Formula  Space group  Case  Functional  Remark  Surface energy [J m⁻²]
(11-20) Zr4C3N surface  R-3m, no. 166  6.6-Å-thick slab  PET-OMAD-S (machine-learned potential)  -  3.21
(100) TiMoCo2Si2 surface  Pmn21, no. 31  3.6-Å-thick slab  revPBE  doubtful: it includes the strain energy of another functional's geometry  2.60
Cd2SeTe  P3m1  (11-20) surface, 4.4 Å film  GGA-PBE  doubtful: it includes the strain energy of another functional's geometry  0.16
(010) LiAgCo2O4 surface  C2/m, no. 12  4.3-Å-thick slab  GGA-PBE  doubtful: it includes the strain energy of another functional's geometry  1.34